Relaxed structures from a DFT study of Fe on Ga's site at the Ga core of the perfect 60° dislocation in GaAs (F-43m)

They can include metastable forms and reference structures, such as a clean host or a free molecule. Learned potentials proposed many of the starting structures, and made any amorphous part.

The defect in the dipole's cell (As288FeGa287, net moment 5 μB), relaxed in r2SCAN:
576
Lattice="18.9511 -19.7375 -0.8986 22.6495 19.7375 0.508 0 0 16.0337" pbc="T T T"
As 24.829 -0.433 -0.23
As 23.015 -3.709 0.012
Ga 18.338 -2.879 -0.002
Ga 25.32 -2.87 0.014
Ga 23.182 -6.172 0.141
As 16.102 -3.753 0.086
As 20.652 -16.86 0.213
Ga 23.031 -16.026 0.208
As 23.194 -13.559 0.237
As 25.61 -10.274 0.23
Ga 20.931 -9.452 0.223
As 20.876 -6.992 0.163
As 27.96 -6.919 0.204
Ga 16.27 -6.194 0.224
As 30.339 -3.432 0.176
Ga 16.13 -16.034 0.272
As 16.281 -13.58 0.329
Ga 25.558 -12.766 0.252
Ga 18.585 -12.74 0.268
As 18.627 -10.285 0.268
Ga 27.956 -9.438 0.269
Ga 30.302 -5.987 0.266
Ga 14.073 -9.479 0.388
As 14.014 -7.058 0.391
Ga 11.646 -3.02 0.415
As 11.14 -0.645 0.382
As 11.788 -10.287 0.514
Ga 32.89 -2.738 0.473
Ga 9.476 -6.371 0.622
As 7.164 -7.052 0.727
As 9.472 -3.988 0.746
As 40.433 -0.436 0.668
As 33.51 -0.315 0.737
Ga 35.922 0.448 0.696
As 36.468 2.87 0.842
Ga 5.172 -2.858 0.878
Ga 32.142 3.971 1.014
Ga 34.449 7.045 0.965
As 5.711 -0.442 1.075
Ga 8.137 0.33 1.068
Ga 1.204 0.442 1.05
As 8.827 2.743 1.139
As 29.907 3.111 1.146
As 32.136 6.359 1.063
As 11.318 6.004 1.25
Ga 27.565 7.074 1.242
Ga 29.817 10.278 1.166
Ga 11.361 3.452 1.266
Ga 13.653 6.928 1.325
As 13.658 9.451 1.271
As 27.525 9.494 1.259
Ga 16 10.282 1.342
As 16.061 12.776 1.344
Ga 25.333 13.587 1.342
Ga 25.449 3.741 1.412
As 18.407 6.155 1.406
As 25.317 6.187 1.353
Ga 20.713 6.984 1.403
As 20.671 9.445 1.376
Ga 22.976 10.281 1.352
As 23.029 12.738 1.382
Ga 18.425 13.562 1.396
As 25.504 16.039 1.422
As 14.448 -0.543 1.546
As 16.255 2.836 1.462
As 23.213 2.86 1.503
Ga 18.557 3.689 1.49
As 18.627 16.025 1.462
Ga 21.001 16.866 1.468
As 21.367 -0.44 1.749
Ga 16.677 0.387 1.668
Ga 23.624 0.421 1.731
As 28.279 -0.357 1.772
As 19.521 -3.716 2.024
Ga 21.796 -2.881 1.986
As 26.607 -3.656 2.06
Ga 14.934 -2.929 2.072
Ga 28.954 -2.771 2.112
Ga 30.273 0.905 2.071
Ga 19.543 -16.022 2.225
Ga 22.044 -12.734 2.242
As 22.096 -10.268 2.229
Ga 24.426 -9.453 2.224
As 17.423 -7.013 2.228
As 24.391 -6.977 2.16
Ga 19.701 -6.171 2.159
Ga 26.718 -6.136 2.184
As 17.207 -16.882 2.262
As 19.715 -13.564 2.264
Ga 15.186 -12.729 2.348
As 29.121 -10.316 2.292
Ga 17.487 -9.459 2.277
As 31.477 -6.883 2.303
As 15.203 -10.295 2.377
Ga 12.873 -6.265 2.413
Ga 33.854 -6.118 2.449
As 12.752 -3.853 2.398
Ga 10.642 -9.521 2.541
As 34.017 -3.634 2.5
As 10.616 -7.123 2.599
Ga 36.454 -2.86 2.571
As 36.975 -0.43 2.69
Ga 39.358 0.422 2.681
Ga 6.076 -6.211 2.756
Ga 8.462 -3.097 2.792
Ga 32.575 0.729 2.787
As 6.16 -3.779 2.857
Ga 35.468 3.79 2.866
As 35.544 6.212 2.946
As 2.274 -0.416 3.049
As 33.177 3.084 2.984
As 9.048 -0.729 3.095
Ga 4.653 0.436 3.078
As 5.21 2.863 3.109
Ga 7.658 3.62 3.138
Ga 31 7.114 3.092
As 30.968 9.515 3.148
Ga 28.764 3.903 3.168
As 7.764 6.112 3.162
As 28.721 6.31 3.229
Ga 10.142 6.891 3.233
As 12.671 2.706 3.309
As 24.115 9.455 3.349
Ga 12.489 10.323 3.256
Ga 26.397 10.304 3.28
As 26.427 12.739 3.33
Ga 13.151 0.236 3.429
As 26.601 2.913 3.423
Ga 14.991 3.639 3.422
As 14.88 6.126 3.353
As 21.885 6.161 3.412
Ga 17.207 6.972 3.395
Ga 24.164 7.006 3.362
As 17.179 9.451 3.357
Ga 19.509 10.266 3.38
As 19.571 12.732 3.398
Ga 21.902 13.565 3.395
Ga 24.435 16.889 3.442
As 19.768 2.86 3.52
Ga 22.042 3.704 3.492
As 22.099 16.023 3.463
As 17.901 -0.445 3.719
Ga 20.161 0.412 3.712
Ga 27.047 0.497 3.725
As 24.826 -0.433 3.779
As 23.018 -3.708 4.019
Ga 18.337 -2.879 4.006
Ga 25.324 -2.87 4.02
Ga 23.183 -6.172 4.149
As 16.102 -3.754 4.094
As 20.65 -16.86 4.221
Ga 23.03 -16.026 4.217
As 23.194 -13.559 4.245
As 25.61 -10.275 4.239
Ga 20.931 -9.452 4.231
As 20.876 -6.992 4.171
As 27.96 -6.919 4.213
Ga 16.27 -6.194 4.232
As 30.337 -3.434 4.194
Ga 16.129 -16.035 4.28
As 16.28 -13.581 4.338
Ga 25.558 -12.766 4.26
Ga 18.584 -12.741 4.276
As 18.627 -10.285 4.276
Ga 27.956 -9.439 4.278
Ga 30.302 -5.991 4.278
Ga 14.072 -9.48 4.396
As 14.014 -7.059 4.399
Ga 11.647 -3.021 4.424
As 11.141 -0.646 4.389
As 11.788 -10.289 4.522
Ga 32.875 -2.738 4.501
Ga 9.476 -6.371 4.631
As 7.164 -7.053 4.736
As 40.43 -0.436 4.676
As 33.507 -0.319 4.748
Ga 35.918 0.446 4.706
As 9.472 -3.988 4.754
As 36.466 2.869 4.85
Ga 5.171 -2.858 4.886
Ga 32.142 3.966 5.021
Ga 34.448 7.043 4.972
As 5.71 -0.442 5.084
Ga 8.136 0.33 5.077
Ga 1.202 0.442 5.059
As 8.826 2.743 5.148
As 32.135 6.355 5.072
As 29.906 3.107 5.155
Ga 29.818 10.276 5.176
Ga 11.361 3.452 5.274
As 11.318 6.003 5.258
Ga 13.653 6.926 5.334
Ga 27.566 7.072 5.253
As 13.658 9.447 5.282
As 27.525 9.492 5.268
Ga 25.449 3.741 5.422
As 18.406 6.156 5.414
As 25.317 6.187 5.363
Ga 20.713 6.984 5.411
As 20.67 9.446 5.385
Ga 16.002 10.275 5.355
Ga 22.975 10.281 5.36
As 23.028 12.738 5.39
As 16.064 12.763 5.36
Ga 18.425 13.559 5.406
Ga 25.333 13.587 5.35
As 25.504 16.039 5.431
As 16.255 2.836 5.47
As 23.213 2.86 5.512
Ga 18.556 3.689 5.498
As 18.621 16.023 5.47
Ga 20.997 16.865 5.477
As 14.448 -0.543 5.555
Ga 16.677 0.387 5.676
Ga 23.622 0.421 5.74
As 21.365 -0.44 5.757
As 28.276 -0.358 5.783
As 19.52 -3.717 6.032
Ga 21.794 -2.881 5.992
As 26.605 -3.657 6.069
Ga 14.934 -2.929 6.08
Ga 28.95 -2.772 6.13
Ga 30.272 0.902 6.081
Ga 19.542 -16.023 6.233
As 22.096 -10.269 6.238
Ga 24.426 -9.454 6.233
As 17.422 -7.014 6.236
As 24.39 -6.977 6.169
Ga 19.7 -6.171 6.167
Ga 26.717 -6.137 6.193
As 17.205 -16.883 6.271
As 19.714 -13.564 6.273
Ga 22.044 -12.734 6.25
As 29.12 -10.317 6.301
Ga 17.486 -9.46 6.285
As 31.476 -6.885 6.314
Ga 15.185 -12.73 6.356
As 15.202 -10.296 6.385
Ga 12.873 -6.266 6.421
As 12.752 -3.853 6.407
Ga 10.642 -9.523 6.549
Ga 33.854 -6.12 6.461
As 34.014 -3.637 6.517
As 10.616 -7.125 6.608
Ga 36.45 -2.862 6.582
As 36.973 -0.431 6.699
Ga 39.356 0.421 6.689
Ga 6.076 -6.21 6.764
Ga 8.462 -3.096 6.801
Ga 32.573 0.725 6.798
As 6.16 -3.779 6.865
Ga 35.468 3.788 6.874
As 33.177 3.08 6.992
As 35.543 6.21 6.954
As 9.049 -0.729 7.103
As 2.273 -0.416 7.057
Ga 4.652 0.435 7.086
As 5.209 2.863 7.117
Ga 7.657 3.62 7.146
Ga 31.001 7.108 7.102
Ga 28.767 3.897 7.181
As 7.763 6.112 7.17
As 28.722 6.305 7.239
Ga 10.142 6.891 7.242
As 30.969 9.511 7.158
As 12.671 2.706 7.317
Ga 12.489 10.321 7.265
Ga 26.396 10.304 7.288
As 26.427 12.74 7.338
Ga 13.151 0.236 7.438
As 26.601 2.912 7.433
Ga 14.99 3.638 7.431
As 14.88 6.125 7.362
As 21.884 6.16 7.42
Ga 17.207 6.969 7.405
Ga 24.163 7.007 7.37
As 17.18 9.448 7.369
As 24.114 9.456 7.357
Ga 19.509 10.266 7.389
As 19.571 12.732 7.409
Ga 21.901 13.565 7.405
As 19.767 2.859 7.528
Ga 22.042 3.704 7.501
As 22.096 16.023 7.472
Ga 24.433 16.889 7.451
As 17.901 -0.445 7.728
Ga 20.16 0.412 7.72
Ga 27.047 0.495 7.737
As 24.825 -0.433 7.787
As 23.012 -3.71 8.026
Ga 18.337 -2.88 8.014
Ga 25.316 -2.871 8.026
As 16.102 -3.754 8.102
As 20.65 -16.86 8.229
Ga 23.03 -16.026 8.225
As 25.609 -10.275 8.247
Ga 20.93 -9.453 8.239
As 20.874 -6.993 8.179
As 27.959 -6.921 8.221
Ga 16.27 -6.195 8.24
Ga 23.18 -6.173 8.156
As 30.333 -3.435 8.21
Ga 16.129 -16.035 8.288
As 16.28 -13.581 8.346
As 23.193 -13.559 8.254
Ga 25.557 -12.767 8.269
Ga 18.584 -12.741 8.284
As 18.626 -10.286 8.284
Ga 27.955 -9.439 8.286
Ga 30.3 -5.99 8.288
Ga 14.072 -9.482 8.404
As 14.014 -7.06 8.407
Ga 11.647 -3.021 8.432
As 11.14 -0.646 8.397
As 11.787 -10.291 8.53
Ga 32.881 -2.746 8.528
Ga 9.476 -6.371 8.639
As 7.164 -7.052 8.743
As 40.429 -0.436 8.684
Ga 35.92 0.445 8.717
As 9.473 -3.989 8.762
As 33.508 -0.322 8.759
Ga 5.171 -2.858 8.894
As 36.466 2.868 8.858
Ga 32.144 3.954 9.033
Ga 34.447 7.041 8.98
As 5.711 -0.442 9.091
Ga 8.137 0.33 9.085
Ga 1.202 0.442 9.067
As 32.137 6.346 9.084
As 8.826 2.743 9.156
As 29.909 3.094 9.167
Ga 29.817 10.278 9.183
Ga 11.361 3.451 9.283
As 11.318 6.003 9.267
Ga 13.653 6.926 9.343
Ga 27.565 7.073 9.259
As 13.658 9.448 9.291
As 27.525 9.493 9.276
Ga 25.448 3.742 9.43
As 18.407 6.155 9.423
As 25.316 6.187 9.37
Ga 20.713 6.983 9.42
As 20.671 9.445 9.393
Ga 16.002 10.275 9.366
Ga 22.975 10.281 9.369
As 23.029 12.737 9.398
As 16.063 12.765 9.371
Ga 18.423 13.561 9.416
Ga 25.333 13.587 9.358
As 25.504 16.039 9.438
As 16.255 2.836 9.479
As 23.213 2.86 9.521
Ga 18.556 3.688 9.508
As 18.618 16.025 9.482
Ga 20.995 16.865 9.487
As 14.448 -0.543 9.563
Ga 16.677 0.387 9.685
Ga 23.622 0.42 9.749
As 21.365 -0.44 9.766
As 28.276 -0.365 9.791
As 19.52 -3.717 10.041
Ga 21.795 -2.882 10.001
As 26.59 -3.662 10.071
Ga 14.934 -2.929 10.089
Ga 28.93 -2.787 10.142
Ga 30.278 0.887 10.1
Ga 19.543 -16.022 10.241
As 22.094 -10.27 10.246
Ga 24.424 -9.456 10.241
As 17.422 -7.014 10.245
As 24.386 -6.98 10.176
Ga 19.7 -6.172 10.176
Ga 26.711 -6.141 10.2
As 17.207 -16.882 10.279
As 19.714 -13.564 10.281
Ga 22.043 -12.735 10.259
As 29.12 -10.316 10.31
Ga 17.486 -9.46 10.294
As 31.475 -6.88 10.324
Ga 15.185 -12.731 10.365
As 15.202 -10.296 10.393
Ga 12.873 -6.266 10.429
As 12.752 -3.853 10.415
Ga 33.853 -6.108 10.47
Ga 10.642 -9.522 10.557
As 10.616 -7.124 10.616
As 33.999 -3.618 10.574
Ga 36.444 -2.86 10.596
As 36.973 -0.43 10.712
Ga 39.358 0.423 10.698
Ga 6.076 -6.21 10.772
Ga 8.462 -3.096 10.809
Ga 32.584 0.699 10.824
As 6.16 -3.778 10.873
Ga 35.467 3.787 10.883
As 33.179 3.068 11.009
As 35.542 6.209 10.963
As 9.05 -0.729 11.111
As 2.274 -0.416 11.065
Ga 4.653 0.436 11.094
As 5.21 2.863 11.125
Ga 31 7.113 11.107
Ga 7.658 3.62 11.155
Ga 28.766 3.9 11.184
As 7.764 6.112 11.179
As 28.721 6.308 11.245
Ga 10.142 6.892 11.25
As 30.968 9.514 11.164
As 12.671 2.706 11.325
Ga 12.489 10.326 11.274
Ga 26.396 10.304 11.296
As 26.427 12.74 11.346
Ga 13.15 0.235 11.446
As 26.601 2.912 11.44
Ga 14.99 3.638 11.44
As 14.88 6.125 11.371
As 21.884 6.16 11.429
Ga 17.207 6.969 11.414
Ga 24.163 7.007 11.378
As 17.18 9.448 11.378
As 24.115 9.456 11.365
Ga 19.51 10.266 11.397
As 19.573 12.731 11.416
Ga 21.902 13.564 11.412
As 19.768 2.859 11.537
Ga 22.042 3.704 11.509
As 22.099 16.022 11.479
Ga 24.435 16.889 11.458
As 17.901 -0.445 11.737
Ga 20.16 0.412 11.729
Ga 27.048 0.496 11.741
As 24.826 -0.434 11.796
As 23.013 -3.709 12.036
Ga 18.337 -2.88 12.023
Ga 25.318 -2.872 12.037
As 16.102 -3.754 12.111
As 20.651 -16.86 12.237
Ga 23.031 -16.026 12.233
Ga 20.931 -9.452 12.248
As 20.875 -6.992 12.188
As 27.952 -6.925 12.228
Ga 16.27 -6.194 12.249
Ga 23.181 -6.173 12.165
As 30.325 -3.43 12.19
Ga 16.135 -16.03 12.298
As 23.193 -13.559 12.262
Ga 25.557 -12.767 12.277
Ga 18.586 -12.739 12.293
As 18.627 -10.284 12.293
As 25.608 -10.277 12.255
Ga 27.953 -9.441 12.295
Ga 30.284 -5.979 12.29
As 16.282 -13.578 12.355
Ga 14.072 -9.48 12.413
As 14.014 -7.059 12.416
Ga 11.647 -3.02 12.441
As 11.14 -0.645 12.407
As 11.788 -10.289 12.538
Fe 32.797 -2.712 12.512
Ga 9.476 -6.371 12.647
As 40.432 -0.436 12.692
Ga 35.928 0.464 12.729
As 7.164 -7.052 12.752
As 9.472 -3.988 12.771
As 33.547 -0.359 12.786
Ga 5.172 -2.858 12.903
As 36.473 2.88 12.869
Ga 32.142 3.967 13.037
Ga 34.448 7.043 12.989
As 5.712 -0.442 13.1
Ga 8.138 0.33 13.093
Ga 1.204 0.442 13.075
As 32.136 6.356 13.087
As 8.827 2.743 13.164
As 29.906 3.109 13.173
Ga 29.817 10.278 13.191
Ga 11.361 3.452 13.291
As 11.318 6.004 13.275
Ga 27.565 7.073 13.267
As 13.658 9.449 13.298
As 27.525 9.493 13.284
Ga 25.449 3.742 13.437
As 18.407 6.155 13.432
As 25.316 6.187 13.379
Ga 13.653 6.926 13.351
Ga 20.713 6.984 13.428
As 20.671 9.445 13.402
Ga 16.002 10.277 13.372
Ga 22.975 10.281 13.377
As 23.029 12.738 13.407
As 16.064 12.767 13.376
Ga 18.426 13.56 13.423
Ga 25.333 13.587 13.367
As 25.505 16.039 13.447
As 16.255 2.836 13.487
As 23.213 2.86 13.529
Ga 18.557 3.688 13.516
As 18.625 16.024 13.487
Ga 21 16.865 13.493
As 14.448 -0.543 13.572
Ga 16.677 0.387 13.693
As 21.366 -0.44 13.775
As 28.284 -0.36 13.794
Ga 23.623 0.421 13.756
As 19.52 -3.716 14.05
Ga 21.795 -2.881 14.011
As 26.596 -3.66 14.088
Ga 14.934 -2.929 14.097
Ga 28.941 -2.782 14.126
Ga 30.287 0.895 14.075
Ga 24.425 -9.454 14.25
As 24.388 -6.979 14.186
Ga 19.701 -6.171 14.185
Ga 26.714 -6.139 14.209
As 17.209 -16.881 14.288
Ga 19.545 -16.022 14.25
As 19.715 -13.563 14.29
Ga 22.044 -12.734 14.267
As 22.095 -10.269 14.255
As 29.121 -10.315 14.317
Ga 17.487 -9.458 14.303
As 17.423 -7.013 14.253
As 31.475 -6.874 14.322
Ga 15.187 -12.727 14.374
As 15.203 -10.293 14.402
Ga 12.873 -6.265 14.438
As 12.752 -3.853 14.424
Ga 33.851 -6.093 14.464
As 34.018 -3.592 14.477
Ga 10.642 -9.521 14.566
As 10.616 -7.123 14.624
Ga 36.457 -2.859 14.599
As 36.982 -0.429 14.716
Ga 39.362 0.424 14.706
Ga 6.076 -6.21 14.781
Ga 8.462 -3.096 14.817
Ga 32.592 0.735 14.804
As 6.16 -3.778 14.882
Ga 35.471 3.795 14.893
As 33.18 3.092 15.011
As 35.545 6.216 14.972
As 9.049 -0.729 15.12
As 2.274 -0.416 15.074
Ga 4.653 0.435 15.103
As 5.21 2.863 15.134
Ga 31 7.114 15.116
Ga 7.658 3.62 15.163
Ga 28.764 3.903 15.193
As 7.764 6.113 15.187
As 30.968 9.515 15.173
As 12.671 2.706 15.334
As 28.721 6.31 15.254
Ga 10.143 6.893 15.258
Ga 12.49 10.33 15.28
Ga 26.396 10.304 15.304
As 26.601 2.912 15.447
Ga 14.99 3.638 15.448
As 14.88 6.125 15.379
As 21.885 6.161 15.437
Ga 17.207 6.97 15.422
Ga 24.164 7.007 15.387
As 17.18 9.449 15.385
As 24.115 9.456 15.374
Ga 19.51 10.266 15.406
As 19.573 12.731 15.424
As 26.427 12.74 15.354
Ga 21.902 13.565 15.421
Ga 13.15 0.236 15.454
As 19.768 2.859 15.545
Ga 22.042 3.704 15.517
As 22.1 16.023 15.487
Ga 24.435 16.889 15.467
As 17.901 -0.445 15.745
Ga 20.161 0.412 15.737
Ga 27.051 0.495 15.746
